Computed values

V_O near the orthorhombic Hf₀.₅Zr₀.₅O₂(100)/amorphous SiO₂ interface, interface 1 + 1.8 Å into o-Hf₀.₅Zr₀.₅O₂, 2 hafnium + 1 zirconium neighbours by TASK (remark: one site in one model; the same calculation in HSE06 missed its lab check) -> CTL (0/-2) relative to the o-Hf₀.₅Zr₀.₅O₂ VBM 4.82 eV